DFT results

crystal & case & functional & remark & ¹⁷O NMR quadrupolar coupling parameter C_Q [MHz] \\
\hline
a-InGaZnO$_4$ at a low density of 4.75 g/cm³ & O atom (bonded to 2 Ga; to 1 In and 2 Ga without the defect; 3.52 Å from the defect) at an O vacancy (charge 0; the missing O was bonded to 2 In and 1 Ga; nearest metals Ga at 1.9 Å, In at 1.9 Å, In at 2.4 Å, Zn at 3.3 Å and Zn at 3.4 Å) & HSE06 on r2SCAN geometries & such values missed their lab check; a learned potential made the glass; the structure isn't a minimum in HSE06 & -4.76 \\